First-principles data

When the band of the bend of OH bonded to Si (the higher in wavenumber of 2 such; one mode per cell) at the reacting site before the step O-Hf(C5H5)2Cl* + H2O → O-Hf(C5H5)2(OH)* + HCl (earlier: HfCp2Cl2 binds at O-H and loses Cl as HCl) on alpha-cristobalite SiO<sub>2</sub> (101) surface carrying 4.9 × 10¹⁴ single silanols/cm² (1.6 nm² cell) is calculated with rev-vdW-DF2 (remark: such values missed their lab check in r2SCAN+rVV10), the harm. freq. is 1003 cm-1.